PtAu2Zn4 [Cmmm] was studied in DFT (r2SCAN), where its calculated band gap with SOC equals 0.00 eV. orthorhombic PdPt₅Zn₂ [Pbam, orthorhombic] was studied in DFT (r2SCAN), where its Pd–Zn nearest-neighbor distance equals 2.73 Å, its distance between nearest platinum atoms equals 2.73 Å and its Pt–Zn nearest-neighbor distance equals 2.73 Å. Within DFT (r2SCAN), Ra2BiO4 [I4/mmm] is found to have a V/N of 19.3 Å^3/atom. Within DFT (r2SCAN), orthorhombic V₁₂PdGe₃ [Pmmm, orthorhombic] is found to have a 4p-projected electron count per Ge site in the occupied bands of 3.3 and an E_F-referenced center of mass of the occupied Ge 4p partial DOS of -3.73 eV. tetragonal NbP₂S₈ [P4̄n2, tetragonal] was studied in r2SCAN shifted to the HSE06 gap, where its refractive index perpendicular to the c axis at 589 nm equals 2.59 and its refractive index at 589 nm for light polarized along c equals 2.33. monoclinic Na₃FeO₃ [Cc, monoclinic] was studied in r2SCAN+U, where its N_v at room temperature equals 1.1e+21 cm^-3, its separation of the two highest valence bands in the VBM spin channel equals 0.00 eV and its energy spacing ΔE between the α- and β-spin valence-band tops equals 0.12 eV. monoclinic In₃HfF₇ [Cm, monoclinic] was studied in DFT (r2SCAN), where its calculated E_gap equals 2.66 eV. Within r2SCAN+rVV10, trigonal KAgPuCl₆ [P3̄1c, trigonal] is found to have a calculated E_g (direct) of 0.69 eV and a calculated band gap with SOC of 0.82 eV.